Computed values

1. isolated neutral Al–Rb atom pair, spin treatment: unrestricted, state: lowest found: scalar-relativistic r2SCAN net number of unpaired spins (0.5 Å apart) 0.00, net number of unpaired spins (0.6 Å apart) 4, net number of unpaired spins (0.9 Å apart) 2, net number of unpaired spins (1 Å apart) 2, net number of unpaired spins (1.1 Å apart) 2, net number of unpaired spins (1.2 Å apart) 2
2. freestanding (100)-oriented antipolar Pbca Hf0.5Zr0.5O2 thin film with a thickness of 6 cation layers, Miller indices referred to a 10.0 × 5.2 × 5.1 Å cell, alternating Hf and Zr planes, 1×2 supercell, clean surfaces: one-shot HSE06 on r2SCAN+rVV10 orbitals and geometries (remark: this method missed its lab check; the k-mesh can miss a band edge) ionisation energy (from the bulk band edge, mean of both faces) 8.60 eV
3. amorphous In-Ga-Zn oxide (In:Ga:Zn = 10:1:1), In atom (neighbours O at 2.08, 2.14, 2.26 and 2.26 Å; H at 1.76 Å; nearest metal In at 3.26 Å; 1.76 Å from the defect) at interstitial H (charge -1; as H on metal; nearest metals In at 1.8 Å, In at 2.1 Å, Ga at 2.9 Å, In at 3.6 Å and In at 3.7 Å): r2SCAN ΔSCF (remark: not checked against measurements; a learned potential made the glass; usually not the lowest form at this charge; without the cell's charged background, about 0.2 eV higher per unit of positive charge) core-level In 3d binding-energy shift (relative to its element's mean in the defect-free film) 0.18 eV
4. Rh(111) with adsorbed CCHCHCO: rev-vdW-DF2 net Bader charge on the adsorbate -0.69 e, work function change on adsorption (one adsorbate per 1.01 nm²) -0.35 eV, highest harmonic wavenumber of the adsorbate 3077 cm-1
5. Ru(0001)-(2×2) with 0.25 ML of O in hcp sites, Si atom (in H4NSi3; bonded to 2 H and N, and to Ru of the surface) of reacted trisilylamine (split into H4NSi3 (on O and Ru) and 5 × H (on Ru)), 0.99 nm⁻² coverage: r2SCAN ΔSCF on r2SCAN+rVV10 geometries (remark: its lab check passed, but had no case like this; other products may be lower) core-level Si 2p3/2 binding energy (from the Fermi level, calibrated to one measured line) 99.63 eV
6. WC-type tantalum nitride, substitutional F on the N site (F_N): RPBE (remark: not checked against measurements) relaxation volume 4.1 Å³, slope of the formation energy with tensile biaxial strain in the (001) plane -60 meV/%, slope of the formation energy with tensile strain under uniaxial stress along [100] -21 meV/%
7. amorphous InGaZnO4 with a low mass density of 5.53 g cm⁻³, O atom (bonded to 1 In and 2 Ga at 1.88 to 2.12 Å), non-defective cell, melt-quench realization 6: DFT-r2SCAN (remark: such values missed their lab check; a learned potential made the glass) quadrupole coupling C_Q of ¹⁷O 5.37 MHz, field-gradient asymmetry η 0.44
8. SiO2 on Si(001) under 1.5% biaxial compression, Si atom (bonded to 1 H at 1.46 Å, 2 O at 1.62 to 1.76 Å and 1 Si at 2.31 Å; bonded to the added H; 0.2 Å into the Si from the interface) at interstitial H (charge +1; 0.5 Å into the amorphous SiO2 from the interface) in a stack: PBEsol ΔSCF on HSE06 geometries (remark: atoms' shifts narrowly missed their lab check; one small model of the interface; includes a wider rearrangement of the stack; a final state kept from drawing electrons into an empty level; the frozen core made Si's shifts 12% too large in test molecules) core-level Si 2p binding-energy shift (relative to the same atom without the defect) 0.56 eV, initial-state part of the Si 2p shift (relative to the same atom without the defect) 0.66 eV, final-state (screening) part of the Si 2p shift (relative to the same atom without the defect) -0.10 eV
9. polar orthorhombic Hf0.5Zr0.5O2 (S.G. 29, Pca21), 3.12% O site vacancies, uncompensated, film orientation (001), biaxial strain 0%, alloy model: one Hf16Zr16O62 SQS, domain state: single, tensor axes: 1 = long axis, 3 = P direction from the fluorite reference: DFT-PBEsol (remark: not checked against measurements) piezoelectric constant e33 -1.76 C/m², piezoelectric constant e31 -1.34 C/m², piezoelectric constant e32 -1.52 C/m², piezoelectric constant e15 -0.21 C/m², piezoelectric constant e24 0.72 C/m²
10. gaseous AsMe⁺, doublet, cation of: methylarsenic: ωB97X-D3(BJ) As-C distance 1.876 Å
11. gas-phase reaction GaH2(NEt2) → GaH2 + NEt2: PBE0-D3(BJ) (remark: not checked against measurements) bond dissociation enthalpy at 298 K 317.5 kJ/mol, reaction entropy at 298 K and 1 bar 174 J/(mol K)
12. amorphous In-Zn oxide (In:Zn = 1:2), O atom (bonded to 2 In and 2 Zn; 2.41 Å from the defect) at interstitial H (charge -1; as H on metal; nearest metals Zn at 1.7 Å, Zn at 1.7 Å, Zn at 1.8 Å, Zn at 2.8 Å and In at 3.2 Å): DFT-r2SCAN (remark: not checked against measurements; a learned potential made the glass; it may ionize in a larger cell; usually not the lowest form at this charge; without the cell's charged background, about 0.2 eV higher per unit of positive charge; with the core hole its sign may differ) initial-state O 1s binding-energy shift (relative to its element's mean in the defect-free film) -0.37 eV, initial-state O 1s binding-energy shift (relative to the same atom without the defect) -0.35 eV
13. atomic S on the Al-terminated θ-CuAl2(001) surface, 1.4 S/nm², most stable site: rev-vdW-DF2 largest displacement of a host atom 0.44 Å, strain energy of the host lattice 0.29 eV
14. clean Si(001)-2×1, reaction SnCl2(g) → SnCl2* (addition to dangling bonds; the Sn atom bridges the two sites) at neighbouring atoms of two dimers in one row (bare Ge and bare Ge), 2.36 nm² cell: r2SCAN+rVV10 (remark: one of the step's bonds has already formed) zero-point correction to the adsorption energy before reaction 0.05 eV
15. Ta(110) with Ge in a quarter of its top layer: RPBE (remark: the clean slab's structure differs between functionals; the added element's arrangement is assumed) work function 4.16 eV
16. MoNI adsorbed on Mo/N-terminated β-Mo2N(001): RPBE//rev-vdW-DF2 (remark: the same calculation in rev-vdW-DF2 missed its lab check) formation energy (against Mo(s), HI(g), NH3(g) and H2(g)) -0.68 eV